| formula | space group | case | functional | remark | defect formation energy [eV] |
|---|---|---|---|---|---|
| Cd5ZnS5Te | Cm | neutral S vacancy (site 5 of 5), 36-atom cell, from the pure elements | vdW-DF-cx | doubtful: it includes the strain energy of another functional's geometry | 3.07 |
| InGa2N2As | P3m1 | neutral Ga vacancy (next to 1 N), 24-atom cell, from the pure elements | LDA | - | 1.37 |